First-principles data

low-density a-InGaZnO₄ (ρ = 5.53 g/cm³), O atom (bonded to 1 Ga and 2 Zn; 3.84 Å from the defect) at an O vacancy holding two H (charge +2; as one H on metal and a hydroxyl; the missing O was bonded to 2 In and 1 Zn; nearest metals In at 2.1 Å, In at 2.1 Å, Zn at 2.6 Å, Zn at 3.6 Å and Zn at 3.6 Å); r2SCAN (remark: such values missed their lab check; a learned potential made the glass); quadrupole coupling C_Q of ¹⁷O 4.53 MHz; field-gradient asymmetry η 0.63